DFT results

crystal, symmetry, functional, remark, result, lab value
ZnCo2O4, Fd-3m, PBE0, -, highest Γ phonon frequency (with NAC) 751 1/cm, -
fluorite-type strontium chloride, Fm3̄m, GGA-PBE, -, highest Γ phonon frequency (with NAC) 217 1/cm; LO(Γ) frequency 217 1/cm, zone-centre LO phonon 243 cm⁻¹ (fluorite)
"tetragonal spinel manganese(II,III) oxide", -, RPBE, -, highest Γ phonon frequency (with NAC) 612 1/cm, -
tetragonal bismuth oxybromide, -, revPBE, it relaxed far from the starting structure, highest Γ phonon frequency (with NAC) 485 1/cm, -
cadmium chloride, R3̄m, r²SCAN+D3, -, highest Γ phonon frequency (with NAC) 237 1/cm, -
rutile magnesium fluoride, -, HSEsol, -, highest Γ phonon frequency (with NAC) 630 1/cm, -
hcp magnesium, -, "PET-OMAD, harmonic, on a structure that the potential relaxed and DFT didn't", "the same as without the splitting, since it has no polar mode", highest Γ phonon frequency (with NAC) 251 1/cm, -
HoPO4, I41/amd, GGA-PBEsol, -, highest Γ phonon frequency (with NAC) 1164 1/cm, -
stannite-type CZTSe, -, vdW-DF2, "the same as without the splitting, since it is a metal in vdW-DF2", highest Γ phonon frequency (with NAC) 191 1/cm, -
rocksalt lithium bromide, -, revPBE, -, highest Γ phonon frequency (with NAC) 310 1/cm; LO(Γ) frequency 310 1/cm, "zone-centre LO phonon 325 cm⁻¹ (NaCl type, infrared reflectivity oscillator fit)"
C₂GeTi₃, P6₃/mmc, optB88-vdW, "the same as without the splitting, since it is a metal in optB88-vdW", highest Γ phonon frequency (with NAC) 659 1/cm, -
3C-silicon carbide, -, RPBE, -, highest Γ phonon frequency (with NAC) 933 1/cm; LO(Γ) frequency 933 1/cm, "zone-centre LO phonon 973.6 cm⁻¹ (3C, 6 K, Raman scattering)"